| compound | space group | theory | result |
|---|---|---|---|
| Pd₁₂Ag₃Ge | #123 | r²SCAN | ⟨q_Bader⟩(Pd) -0.08 e; ⟨q_Bader⟩(Ag) 0.16 e; ⟨q_Bader⟩(Ge) 0.53 e |
| YCu₂P₂ | #164 | r²SCAN | ⟨q_Bader⟩(Y) 1.78 e; ⟨q_Bader⟩(Cu) 0.27 e; ⟨q_Bader⟩(P) -1.16 e |
| Cu₂ZrSe₃ | #12 | r²SCAN | ⟨q_Bader⟩(Cu) 0.33 e; ⟨q_Bader⟩(Zr) 1.93 e; ⟨q_Bader⟩(Se) -0.86 e |
| Rb2EuI4 | Pbam | r2SCAN+rVV10 | ⟨q_Bader⟩(Rb) 0.83 e; ⟨q_Bader⟩(Eu) 1.48 e; ⟨q_Bader⟩(I) -0.79 e |
| WCo₁₀B₃ | #225 | r²SCAN | ⟨q_Bader⟩(W) 0.83 e; ⟨q_Bader⟩(Co) 0.06 e; ⟨q_Bader⟩(B) -0.46 e |
| CrNi₇ | #225 | r²SCAN | ⟨q_Bader⟩(Cr) 0.80 e; ⟨q_Bader⟩(Ni) -0.11 e |
| MgHfCo₄ | #216 | r²SCAN | ⟨q_Bader⟩(Mg) 1.57 e; ⟨q_Bader⟩(Hf) 1.40 e; ⟨q_Bader⟩(Co) -0.74 e |
| Mn₂RhIr₆ | #12 | r²SCAN | ⟨q_Bader⟩(Mn) 0.94 e; ⟨q_Bader⟩(Rh) -0.14 e; ⟨q_Bader⟩(Ir) -0.29 e |
| Ti₅B₂P | #140 | r²SCAN | ⟨q_Bader⟩(Ti) 1.17 e; ⟨q_Bader⟩(B) -1.80 e; ⟨q_Bader⟩(P) -2.22 e |
| Cu2HfGa | P63/mmc | r²SCAN | ⟨q_Bader⟩(Cu) -0.72 e; ⟨q_Bader⟩(Hf) 1.63 e; ⟨q_Bader⟩(Ga) -0.19 e |
| Y₂Cu₃Zn | #69 | r²SCAN | ⟨q_Bader⟩(Y) 1.69 e; ⟨q_Bader⟩(Cu) -0.89 e; ⟨q_Bader⟩(Zn) -0.71 e |
| Hf₄Rh₅In | #123 | r²SCAN | ⟨q_Bader⟩(Hf) 1.65 e; ⟨q_Bader⟩(Rh) -1.41 e; ⟨q_Bader⟩(In) 0.47 e |
| BaAg₂(CO₃)₂ | #147 | r2SCAN+rVV10 | ⟨q_Bader⟩(Ag) 0.68 e; ⟨q_Bader⟩(Ba) 1.67 e; ⟨q_Bader⟩(C) 2.33 e; ⟨q_Bader⟩(O) -1.28 e |
| Cs₂Mg₃Te₄ | #72 | r2SCAN+rVV10 | ⟨q_Bader⟩(Cs) 0.79 e; ⟨q_Bader⟩(Mg) 1.60 e; ⟨q_Bader⟩(Te) -1.60 e |
| LiTaO₃ | #2 | r²SCAN | ⟨q_Bader⟩(Li) 0.91 e; ⟨q_Bader⟩(Ta) 2.99 e; ⟨q_Bader⟩(O) -1.30 e |
| Sc2Zn3Al3 | Pmmm | r²SCAN | ⟨q_Bader⟩(Sc) 1.37 e; ⟨q_Bader⟩(Zn) -0.71 e; ⟨q_Bader⟩(Al) -0.20 e |
| Ba₆Au₅Sn | #71 | r²SCAN | ⟨q_Bader⟩(Ba) 1.23 e; ⟨q_Bader⟩(Au) -1.19 e; ⟨q_Bader⟩(Sn) -1.42 e |
| KBaTaS₄ | #11 | r2SCAN+rVV10 | ⟨q_Bader⟩(K) 0.85 e; ⟨q_Bader⟩(Ba) 1.50 e; ⟨q_Bader⟩(Ta) 2.03 e; ⟨q_Bader⟩(S) -1.10 e |
| Rb2Zn3PuF12 | C2/m | r2SCAN+U | ⟨q_Bader⟩(Rb) 0.93 e; ⟨q_Bader⟩(Zn) 1.52 e; ⟨q_Bader⟩(Pu) 2.80 e; ⟨q_Bader⟩(F) -0.77 e |
| CaPtAu | #74 | r²SCAN | ⟨q_Bader⟩(Ca) 1.42 e; ⟨q_Bader⟩(Pt) -0.82 e; ⟨q_Bader⟩(Au) -0.60 e |
| Ca4PtSn3 | Pmm2 | r²SCAN | ⟨q_Bader⟩(Ca) 1.38 e; ⟨q_Bader⟩(Pt) -1.92 e; ⟨q_Bader⟩(Sn) -1.19 e |
| MnGe₂F₆ | #15 | r2SCAN+U+rVV10 | ⟨q_Bader⟩(Mn) 1.67 e; ⟨q_Bader⟩(Ge) 1.49 e; ⟨q_Bader⟩(F) -0.77 e |
| Sb₆O₇(SO₄)₂ | #37 | r²SCAN | ⟨q_Bader⟩(Sb) 2.05 e; ⟨q_Bader⟩(O) -1.36 e; ⟨q_Bader⟩(S) 4.04 e |
| Zr5AlSn2 | I4/mcm | r²SCAN | ⟨q_Bader⟩(Zr) 0.95 e; ⟨q_Bader⟩(Al) -1.34 e; ⟨q_Bader⟩(Sn) -1.71 e |
| Zr2FeH5 | P4/ncc | r²SCAN | ⟨q_Bader⟩(Zr) 1.68 e; ⟨q_Bader⟩(Fe) -0.01 e; ⟨q_Bader⟩(H) -0.67 e |
| Ca₂MgAs₂ | #36 | r2SCAN+rVV10 | ⟨q_Bader⟩(Ca) 1.42 e; ⟨q_Bader⟩(Mg) 1.56 e; ⟨q_Bader⟩(As) -2.20 e |
| Fe₁₅O₁₆ | #12 | r2SCAN+U | ⟨q_Bader⟩(Fe) 1.47 e; ⟨q_Bader⟩(O) -1.38 e |
| Nb12PdIn3 | Pmmm | r²SCAN | ⟨q_Bader⟩(Nb) 0.33 e; ⟨q_Bader⟩(Pd) -1.49 e; ⟨q_Bader⟩(In) -0.80 e |
| Ba₃Cu₂RuO₉ | #12 | r2SCAN+U | ⟨q_Bader⟩(Ba) 1.61 e; ⟨q_Bader⟩(Cu) 1.28 e; ⟨q_Bader⟩(Ru) 2.29 e; ⟨q_Bader⟩(O) -1.08 e |
| Sr₂BiGaO₅ | #36 | r²SCAN | ⟨q_Bader⟩(Sr) 1.60 e; ⟨q_Bader⟩(Bi) 1.78 e; ⟨q_Bader⟩(Ga) 1.84 e; ⟨q_Bader⟩(O) -1.36 e |
| Sr₆ZnIn₅ | #65 | r²SCAN | ⟨q_Bader⟩(Sr) 1.27 e; ⟨q_Bader⟩(Zn) -1.07 e; ⟨q_Bader⟩(In) -1.31 e |
| V15WFe4 | P4/mmm | r²SCAN | ⟨q_Bader⟩(V) 0.37 e; ⟨q_Bader⟩(W) -1.33 e; ⟨q_Bader⟩(Fe) -1.06 e |